formula  system  method  remark  M–O chain-axis lattice parameter [Å]  halogen-bridged lattice constant [Å]  thickness measured from the bottom atomic plane to the top atomic plane [Å]  metal-metal distance alternation across the halogen bridges, long minus short [Å]  in-plane electric polarisation (P_2D) [pC/m]  mean effective charge of a metal cation over its polar off-centre shift [e]
2D NbOI2 (monolayer, NbOI2 prototype)  at +2% strain along the halogen-bridged axis with the other axis held, relaxed from a polar start  PBEsol  not checked against measurements  3.860  7.616  4.52  1.276  36  10.4